First-principles data

Compound  Space group  Case  Method  Remark  Result
Zr3Pt4Sb4  I-42m  electrons  HSE06+SOC  -  Seebeck coefficient at 600 K (doping 1e+18 per cm³) -596 μV/K; Seebeck coefficient at 600 K (doping 1e+19 per cm³) -401 μV/K; Seebeck coefficient at 600 K (doping 1e+20 per cm³) -229 μV/K; Seebeck coefficient at 600 K (doping 1e+21 per cm³) -107 μV/K
Cu3PS4  Pmn21  electrons  r2SCAN+SOC  -  Seebeck coefficient at 600 K (doping 1e+18 per cm³) -708 μV/K; Seebeck coefficient at 600 K (doping 1e+19 per cm³) -510 μV/K; Seebeck coefficient at 600 K (doping 1e+20 per cm³) -313 μV/K; Seebeck coefficient at 600 K (doping 1e+21 per cm³) -129 μV/K
Sc2Se3  R-3  holes  HSE06+SOC  -  Seebeck coefficient at 600 K (doping 1e+18 per cm³) 530 μV/K; Seebeck coefficient at 600 K (doping 1e+19 per cm³) 336 μV/K; Seebeck coefficient at 600 K (doping 1e+20 per cm³) 164 μV/K; Seebeck coefficient at 600 K (doping 1e+21 per cm³) 57 μV/K
KZn(BH4)Cl2  P21/m  holes  HSE06+SOC  -  Seebeck coefficient at 600 K (doping 1e+18 per cm³) 751 μV/K; Seebeck coefficient at 600 K (doping 1e+19 per cm³) 553 μV/K; Seebeck coefficient at 600 K (doping 1e+20 per cm³) 354 μV/K; Seebeck coefficient at 600 K (doping 1e+21 per cm³) 148 μV/K
BaZnOSe  Cmcm  holes  HSE06+SOC  -  Seebeck coefficient at 600 K (doping 1e+18 per cm³) 563 μV/K; Seebeck coefficient at 600 K (doping 1e+19 per cm³) 366 μV/K; Seebeck coefficient at 600 K (doping 1e+20 per cm³) 183 μV/K; Seebeck coefficient at 600 K (doping 1e+21 per cm³) 65 μV/K
BiInTe  Pnma  holes  HSE06+SOC  -  Seebeck coefficient at 600 K (doping 1e+18 per cm³) 44 μV/K; Seebeck coefficient at 600 K (doping 1e+19 per cm³) 340 μV/K; Seebeck coefficient at 600 K (doping 1e+20 per cm³) 180 μV/K; Seebeck coefficient at 600 K (doping 1e+21 per cm³) 48 μV/K
NdPdAs  P63/mmc  holes  HSE06  -  Seebeck coefficient at 600 K (doping 1e+18 per cm³) -14 μV/K; Seebeck coefficient at 600 K (doping 1e+19 per cm³) -13 μV/K; Seebeck coefficient at 600 K (doping 1e+20 per cm³) -9 μV/K; Seebeck coefficient at 600 K (doping 1e+21 per cm³) 21 μV/K
B1 barium selenide  -  holes  HSE06+SOC  -  Seebeck coefficient at 600 K (doping 1e+18 per cm³) 647 μV/K; Seebeck coefficient at 600 K (doping 1e+19 per cm³) 450 μV/K; Seebeck coefficient at 600 K (doping 1e+20 per cm³) 263 μV/K; Seebeck coefficient at 600 K (doping 1e+21 per cm³) 132 μV/K
AgCd2GaTe4  I-42m  electrons  HSE06+SOC  -  Seebeck coefficient at 600 K (doping 1e+18 per cm³) -294 μV/K; Seebeck coefficient at 600 K (doping 1e+19 per cm³) -126 μV/K; Seebeck coefficient at 600 K (doping 1e+20 per cm³) -51 μV/K
RbLiCrO4  P31c  electrons  HSE06+SOC  The electrons are so heavy that they may hop rather than move in bands, which the calculation assumes  Seebeck coefficient at 600 K (doping 1e+18 per cm³) -847 μV/K; Seebeck coefficient at 600 K (doping 1e+19 per cm³) -649 μV/K; Seebeck coefficient at 600 K (doping 1e+20 per cm³) -450 μV/K; Seebeck coefficient at 600 K (doping 1e+21 per cm³) -251 μV/K
Bi2MgS4  C2/m  electrons  HSE06+SOC  -  Seebeck coefficient at 600 K (doping 1e+18 per cm³) -609 μV/K; Seebeck coefficient at 600 K (doping 1e+19 per cm³) -411 μV/K; Seebeck coefficient at 600 K (doping 1e+20 per cm³) -212 μV/K; Seebeck coefficient at 600 K (doping 1e+21 per cm³) -43 μV/K
K2NiAs2  Cmcm  holes  r2SCAN+SOC  The undoped crystal's own electrons and holes change the coefficient by 10 μV/K or more up to 10¹⁸ per cm³ at 300 K, up to 10²⁰ at 600 K and up to 10²⁰ at 900 K, and the second set's often at heavier doping and lower temperature too. Those values, of which some even have their sign reversed, hang on the gap, and on giving electrons and holes the same relaxation time. r2SCAN usually makes a gap too narrow. HSE06 gives these bands a gap of 1.41 eV  Seebeck coefficient at 600 K (doping 1e+18 per cm³) -202 μV/K; Seebeck coefficient at 600 K (doping 1e+19 per cm³) -88 μV/K; Seebeck coefficient at 600 K (doping 1e+20 per cm³) 278 μV/K; Seebeck coefficient at 600 K (doping 1e+21 per cm³) 108 μV/K
Bi2Sn5S8  P-3m1  electrons  r2SCAN+SOC  The undoped crystal's own electrons and holes change the coefficient by 10 μV/K or more up to 10²⁰ per cm³ at 300 K, up to 10²⁰ at 600 K and up to 10²⁰ at 900 K, and the second set's often at heavier doping and lower temperature too. Those values, of which some even have their sign reversed, hang on the overlap, and on giving electrons and holes the same relaxation time. r2SCAN can close a real gap. HSE06 gives these bands no gap  Seebeck coefficient at 600 K (doping 1e+18 per cm³) 36 μV/K; Seebeck coefficient at 600 K (doping 1e+19 per cm³) 35 μV/K; Seebeck coefficient at 600 K (doping 1e+20 per cm³) 25 μV/K; Seebeck coefficient at 600 K (doping 1e+21 per cm³) -53 μV/K
GaAlSbAs  R3m  holes  r2SCAN+SOC  The undoped crystal's own electrons and holes change the coefficient by 10 μV/K or more up to 10¹⁹ per cm³ at 300 K, up to 10¹⁹ at 600 K and up to 10²⁰ at 900 K, and the second set's often at heavier doping and lower temperature too. Those values, of which some even have their sign reversed, hang on the gap, and on giving electrons and holes the same relaxation time. r2SCAN usually makes a gap too narrow. HSE06 gives these bands a gap of 0.04 eV  Seebeck coefficient at 600 K (doping 1e+18 per cm³) -28 μV/K; Seebeck coefficient at 600 K (doping 1e+19 per cm³) 37 μV/K; Seebeck coefficient at 600 K (doping 1e+20 per cm³) 126 μV/K; Seebeck coefficient at 600 K (doping 1e+21 per cm³) 55 μV/K
SnF3  Fm-3m  holes  HSE06+SOC  -  Seebeck coefficient at 600 K (doping 1e+18 per cm³) 748 μV/K; Seebeck coefficient at 600 K (doping 1e+19 per cm³) 550 μV/K; Seebeck coefficient at 600 K (doping 1e+20 per cm³) 351 μV/K; Seebeck coefficient at 600 K (doping 1e+21 per cm³) 150 μV/K
BiInTe2  R3m  electrons  HSE06+SOC  -  Seebeck coefficient at 600 K (doping 1e+18 per cm³) 14 μV/K; Seebeck coefficient at 600 K (doping 1e+19 per cm³) -3 μV/K; Seebeck coefficient at 600 K (doping 1e+20 per cm³) -112 μV/K; Seebeck coefficient at 600 K (doping 1e+21 per cm³) -75 μV/K
potassium triselenide (K2Se3)  Cmc21  holes  r2SCAN+SOC  The undoped crystal's own electrons and holes change the coefficient by 10 μV/K or more up to 10¹⁹ per cm³ at 900 K, and the second set's often at heavier doping and lower temperature too. Those values, of which some even have their sign reversed, hang on the gap, and on giving electrons and holes the same relaxation time. r2SCAN usually makes a gap too narrow. HSE06 gives these bands a gap of 1.49 eV  Seebeck coefficient at 600 K (doping 1e+18 per cm³) 711 μV/K; Seebeck coefficient at 600 K (doping 1e+19 per cm³) 518 μV/K; Seebeck coefficient at 600 K (doping 1e+20 per cm³) 321 μV/K; Seebeck coefficient at 600 K (doping 1e+21 per cm³) 132 μV/K
ThCu2Si2  I4/mmm  holes  r2SCAN+SOC  The undoped crystal's own electrons and holes change the coefficient by 10 μV/K or more up to 10²¹ per cm³ at 300 K, up to 10²¹ at 600 K and up to 10²¹ at 900 K, and the second set's often at heavier doping and lower temperature too. Those values, of which some even have their sign reversed, hang on the overlap, and on giving electrons and holes the same relaxation time. r2SCAN can close a real gap  Seebeck coefficient at 600 K (doping 1e+18 per cm³) 2 μV/K; Seebeck coefficient at 600 K (doping 1e+19 per cm³) 2 μV/K; Seebeck coefficient at 600 K (doping 1e+20 per cm³) 2 μV/K; Seebeck coefficient at 600 K (doping 1e+21 per cm³) 5 μV/K
orthorhombic GeS2  Fdd2  electrons  HSE06+SOC  -  Seebeck coefficient at 600 K (doping 1e+18 per cm³) -698 μV/K; Seebeck coefficient at 600 K (doping 1e+19 per cm³) -499 μV/K; Seebeck coefficient at 600 K (doping 1e+20 per cm³) -302 μV/K; Seebeck coefficient at 600 K (doping 1e+21 per cm³) -123 μV/K
chalcopyrite lithium indium telluride  I-42d  electrons  HSE06+SOC  -  Seebeck coefficient at 600 K (doping 1e+18 per cm³) -479 μV/K; Seebeck coefficient at 600 K (doping 1e+19 per cm³) -296 μV/K; Seebeck coefficient at 600 K (doping 1e+20 per cm³) -177 μV/K; Seebeck coefficient at 600 K (doping 1e+21 per cm³) -99 μV/K
K3Na2LiTeO6  Cc  electrons  HSE06+SOC  -  Seebeck coefficient at 600 K (doping 1e+18 per cm³) -482 μV/K; Seebeck coefficient at 600 K (doping 1e+19 per cm³) -286 μV/K; Seebeck coefficient at 600 K (doping 1e+20 per cm³) -116 μV/K
rock-salt PbSe  Fm-3m  holes  HSE06+SOC  -  Seebeck coefficient at 600 K (doping 1e+18 per cm³) 74 μV/K; Seebeck coefficient at 600 K (doping 1e+19 per cm³) 200 μV/K; Seebeck coefficient at 600 K (doping 1e+20 per cm³) 119 μV/K
pyrite-type GeN2  -  electrons  HSE06+SOC  -  Seebeck coefficient at 600 K (doping 1e+18 per cm³) -682 μV/K; Seebeck coefficient at 600 K (doping 1e+19 per cm³) -484 μV/K; Seebeck coefficient at 600 K (doping 1e+20 per cm³) -289 μV/K; Seebeck coefficient at 600 K (doping 1e+21 per cm³) -120 μV/K
SrAg2GeSe4  I222  electrons  r2SCAN+SOC  The undoped crystal's own electrons and holes change the coefficient by 10 μV/K or more up to 10¹⁹ per cm³ at 600 K and up to 10¹⁹ at 900 K, and the second set's often at heavier doping and lower temperature too. Those values hang on the gap, and on giving electrons and holes the same relaxation time. r2SCAN usually makes a gap too narrow. HSE06 gives these bands a gap of 0.73 eV  Seebeck coefficient at 600 K (doping 1e+18 per cm³) -113 μV/K; Seebeck coefficient at 600 K (doping 1e+19 per cm³) -295 μV/K; Seebeck coefficient at 600 K (doping 1e+20 per cm³) -144 μV/K; Seebeck coefficient at 600 K (doping 1e+21 per cm³) -75 μV/K
alpha-zinc sulfate  -  holes  r2SCAN+SOC  -  Seebeck coefficient at 600 K (doping 1e+18 per cm³) 774 μV/K; Seebeck coefficient at 600 K (doping 1e+19 per cm³) 576 μV/K; Seebeck coefficient at 600 K (doping 1e+20 per cm³) 377 μV/K; Seebeck coefficient at 600 K (doping 1e+21 per cm³) 182 μV/K
MgBe2Te3  Cc  electrons  HSE06+SOC  -  Seebeck coefficient at 600 K (doping 1e+18 per cm³) -491 μV/K; Seebeck coefficient at 600 K (doping 1e+19 per cm³) -299 μV/K; Seebeck coefficient at 600 K (doping 1e+20 per cm³) -155 μV/K; Seebeck coefficient at 600 K (doping 1e+21 per cm³) -54 μV/K
Ga3AsTe2Se  Cm  electrons  HSE06+SOC  -  Seebeck coefficient at 600 K (doping 1e+18 per cm³) -479 μV/K; Seebeck coefficient at 600 K (doping 1e+19 per cm³) -295 μV/K; Seebeck coefficient at 600 K (doping 1e+20 per cm³) -146 μV/K; Seebeck coefficient at 600 K (doping 1e+21 per cm³) -50 μV/K
SrAg2Se2  P-3m1  electrons  HSE06+SOC  -  Seebeck coefficient at 600 K (doping 1e+18 per cm³) -346 μV/K; Seebeck coefficient at 600 K (doping 1e+19 per cm³) -164 μV/K; Seebeck coefficient at 600 K (doping 1e+20 per cm³) -51 μV/K
Mg4TiN4  P-1  holes  r2SCAN+SOC  -  Seebeck coefficient at 600 K (doping 1e+18 per cm³) 779 μV/K; Seebeck coefficient at 600 K (doping 1e+19 per cm³) 581 μV/K; Seebeck coefficient at 600 K (doping 1e+20 per cm³) 383 μV/K; Seebeck coefficient at 600 K (doping 1e+21 per cm³) 189 μV/K
La2Ti3O9  P-1  electrons  r2SCAN+SOC  -  Seebeck coefficient at 600 K (doping 1e+18 per cm³) -714 μV/K; Seebeck coefficient at 600 K (doping 1e+19 per cm³) -516 μV/K; Seebeck coefficient at 600 K (doping 1e+20 per cm³) -316 μV/K; Seebeck coefficient at 600 K (doping 1e+21 per cm³) -108 μV/K
LaBiS3  P21/m  holes  r2SCAN+SOC  The undoped crystal's own electrons and holes change the coefficient by 10 μV/K or more up to 10¹⁸ per cm³ at 900 K, and the second set's often at heavier doping and lower temperature too. Those values hang on the gap, and on giving electrons and holes the same relaxation time. r2SCAN usually makes a gap too narrow. HSE06 gives these bands a gap of 1.32 eV  Seebeck coefficient at 600 K (doping 1e+18 per cm³) 663 μV/K; Seebeck coefficient at 600 K (doping 1e+19 per cm³) 465 μV/K; Seebeck coefficient at 600 K (doping 1e+20 per cm³) 267 μV/K; Seebeck coefficient at 600 K (doping 1e+21 per cm³) 77 μV/K
Na3Ga(HPO4)(PO4)(OH)  C2/m  electrons  r2SCAN+SOC  -  Seebeck coefficient at 600 K (doping 1e+18 per cm³) -494 μV/K; Seebeck coefficient at 600 K (doping 1e+19 per cm³) -298 μV/K; Seebeck coefficient at 600 K (doping 1e+20 per cm³) -124 μV/K